O2 adsorbate on a clean TiSi2(001) substrate (C54 phase), molecular adsorption, coverage 0.64 nm⁻² | RPBE (remark: not checked against measurements; the thin slab distorts; the surface is metastable, as it has a lower form; at best metastable, as a reacted form is lower in r2SCAN+rVV10) | adsorption energy (negative if bound) -2.94 eV
atomic I adsorbed on N/Ti-terminated TiN(100) | rev-vdW-DF2 (remark: this method missed its lab check on binding energies) | harmonic free energy of adsorption at 10 Pa (200 °C) -2.00 eV | harmonic free energy of adsorption at 10 Pa (300 °C) -1.80 eV | harmonic free energy of adsorption at 10 Pa (400 °C) -1.59 eV
Ir(111) with a quarter monolayer of O adsorbed at fcc hollows in a (2×2) pattern, surface O atom (bonded to Ir, and to B of the adsorbate; 0.8 Å above the adsorbate-free surface's top heavy atom) beside intact adsorbed BCl3, coverage 0.98 × 10¹⁴ cm⁻² | r²SCAN ΔSCF on r²SCAN+rVV10 geometries (remark: its lab check passed, but had no case like this; partly dissociated, with a bond stretched by over 18%; a bond of the surface opens) | core-level O 1s binding energy (from the Fermi level, calibrated to one measured line) 529.51 eV
B-Nb2O5 in C2/c, sodium at an interstitial site | r2SCAN | Bader charge of the Na atom (defect charge +1) 0.85 e